Calculated properties

Formula	System	Theory	Remark	Result
rutile-structured TiO<sub>2</sub> with Ti-site co-substitution of 1 Ba and 2 Ta per 8-f.u. supercell	lowest-energy config. found, zero-stress cell, s.g. Cm, ideal-rutile axes a ≤ b, monodomain, const. strain, 0 K	DFT-LDA	the same calculation in r2SCAN+rVV10 missed its lab check; the rutile cell is probably only metastable; the rutile cell is partly reconstructed; undoped rutile TiO2 comes out much too soft	orientationally averaged static dielectric constant 25.1; static dielectric tensor component ε<sub>aa</sub> 23.4; static relative permittivity along the b axis 23.4; static k value in the c direction 28.5
rutile TiO<sub>2</sub> with 2 Ti replaced by La and 2 O by Cl in a supercell of 8 formula units	minimum-energy configuration among those tried, relaxed to σ = 0, SG P1, ideal rutile axes a ≤ b, one domain, 0 K, constant strain	r2SCAN+rVV10 with PBEsol's Born charges and ε∞	this method missed its lab check; the rutile cell is probably only metastable; the rutile cell is partly reconstructed; a very soft mode makes the permittivity uncertain along one axis; undoped rutile TiO2 comes out much too soft	orientationally averaged static dielectric constant 28.5; static dielectric tensor component ε<sub>aa</sub> 31.1; static relative permittivity along the b axis 31.1; static k value in the c direction 23.2
tetragonal (P42/nmc) ZrO2 with La on 12.5% of the cation sites and compensating vacancies on 3.12% of the O sites, with the dopants clustered on neighbouring sites	fully relaxed Zr<sub>28</sub>La<sub>4</sub>O<sub>62</sub> supercell	r2SCAN+rVV10	this method missed its lab check; the tetragonal cell is distorted, and is tetragonal only on average; the atoms moved further after the cell was relaxed, which leaves some stress	mean static relative permittivity at constant strain 32.4; lowest principal clamped static permittivity ε^S 24.2; middle principal static relative permittivity at fixed strain 33.5; ε<sub>max</sub>^S (static, largest principal value) 39.5
monoclinic (P21/c) Hf0.5Zr0.5O2 with S on 6.25% of the anion sites	stress-free, one quasi-random Hf16Zr16O60S4 cell	DFT (PBEsol)	-	mean static relative permittivity at constant strain 21.8; lowest principal clamped static permittivity ε^S 18.2; middle principal static relative permittivity at fixed strain 22.4; ε<sub>max</sub>^S (static, largest principal value) 24.9
polar orthorhombic (space group No. 29) Hf<sub>0.5</sub>Zr<sub>0.5</sub>O<sub>2</sub> co-substituted with Gd (6.25% of cation sites) and Ce (3.12% of cation sites) plus compensating O-site vacancies (1.56% of O sites)	0 GPa, Zr<sub>15</sub>Hf<sub>14</sub>Gd<sub>2</sub>CeO<sub>63</sub> quasirandom supercell, single configuration	DFT (PBEsol)	-	mean static relative permittivity at constant strain 25.3; clamped static relative permittivity along a (long axis) 22.0; ε<sub>22</sub>^S (static) 27.0; κ along the polar axis c (static, fixed strain) 27.0
polar Pca2₁ Hf<sub>0.5</sub>Zr<sub>0.5</sub>O<sub>2</sub> with cation-site fractions of 3.12% Ga and 3.12% Ta	0 GPa, Hf<sub>15</sub>Zr<sub>15</sub>GaTaO<sub>64</sub> quasirandom supercell, single configuration	DFT-LDA	-	mean static relative permittivity at constant strain 23.2; clamped static relative permittivity along a (long axis) 20.3; ε<sub>22</sub>^S (static) 25.6; κ along the polar axis c (static, fixed strain) 23.8
perovskite SrTiO3 with 1 Ba for Sr in 4 formula units	(110) film at -2% biaxial strain, space group Pmm2, pseudocubic axes a ≤ b, single domain at 0 K and fixed strain	r2SCAN+rVV10 with PBEsol's Born charges and ε∞	this method missed its lab check; functionals disagree over twofold along one direction; functionals disagree on how polar it is; for one orientation of the dopants; the cell is polar, so this may be a frozen ferroelectric's response; its symmetry isn't settled; omits the quantum motion that keeps real SrTiO3 non-polar	orientationally averaged static dielectric constant 111; zero-frequency dielectric constant for E ⊥ film plane 112; static dielectric tensor component ε<sub>aa</sub> 112; static relative permittivity along the b axis 112; static k value in the c direction 107
polar Pca2₁ ZrO<sub>2</sub> containing Ca on 3.12% of cation sites together with compensating O-site vacancies on 1.56% of O sites	film orientation (111), -3% biaxial strain, Zr<sub>31</sub>CaO<sub>63</sub> simulation cell, one quasi-random structure	DFT-LDA	not checked against measurements	mean static relative permittivity at constant strain 26.0; out-of-plane static relative permittivity of the film, strain-clamped 27.3; ε<sub>∞</sub> (mean) 5.43; clamped static relative permittivity along a (long axis) 20.1; ε<sub>22</sub>^S (static) 24.6; κ along the polar axis c (static, fixed strain) 33.4
polar Pca2₁ ZrO<sub>2</sub> with cation-site fractions of 3.12% Ge and 3.12% Ti	0 GPa, Zr<sub>30</sub>GeTiO<sub>64</sub> quasirandom supercell, single configuration	r2SCAN meta-GGA	-	mean static relative permittivity at constant strain 28.3; clamped static relative permittivity along a (long axis) 21.9; ε<sub>22</sub>^S (static) 31.2; κ along the polar axis c (static, fixed strain) 31.9
Zr:HfO<sub>2</sub>, tetragonal P42/nmc, 50% cation-site substitution, dopants ordered into adjacent cation planes in turn perpendicular to the polar-phase b axis	fully relaxed Hf<sub>16</sub>Zr<sub>16</sub>O<sub>64</sub> supercell	HSE06 hybrid DFT	the same calculation in r2SCAN+rVV10 missed its lab check; functionals disagree widely	mean static relative permittivity at constant strain 63.2; lowest principal clamped static permittivity ε^S 17.7; middle principal static relative permittivity at fixed strain 84.9; ε<sub>max</sub>^S (static, largest principal value) 86.9
monoclinic Hf<sub>0.5</sub>Zr<sub>0.5</sub>O<sub>2</sub> (P21/c) alloyed with In and Ta at 6.25% and 6.25% of the metal sites, respectively	0 GPa, Hf<sub>14</sub>Zr<sub>14</sub>In<sub>2</sub>Ta<sub>2</sub>O<sub>64</sub> quasirandom supercell, single configuration	HSE06 hybrid DFT	-	mean static relative permittivity at constant strain 18.6; lowest principal clamped static permittivity ε^S 15.5; middle principal static relative permittivity at fixed strain 19.3; ε<sub>max</sub>^S (static, largest principal value) 21.0
Gd-doped tetragonal (P42/nmc) HfO<sub>2</sub> with Gd on 6.25% of cation sites and compensating vacancies on 1.56% of O sites	in-plane lattice fixed to the polar phase's (001) plane at -2% biaxial strain, most stable orientation of this phase, one Hf<sub>30</sub>Gd<sub>2</sub>O<sub>63</sub> special quasirandom structure	DFT-LDA	the same calculation in r2SCAN+rVV10 missed its lab check; functionals disagree widely	mean static relative permittivity at constant strain 35.1; static permittivity normal to the film at fixed strain, with its fourfold axis in the film's plane 39.4; lowest principal clamped static permittivity ε^S 22.4; middle principal static relative permittivity at fixed strain 36.2; ε<sub>max</sub>^S (static, largest principal value) 46.6